Calculated properties

Q: What does DFT (r2SCAN) give for NiZr₆Ge₂ in P6̄2m, #189?
A: The elastic constant (C11) is 212 GPa, the elastic constant (C12) is 79.0 GPa, the elastic constant (C13) is 91.2 GPa, the elastic constant (C33) is 173 GPa and the elastic constant (C44) is 70.7 GPa.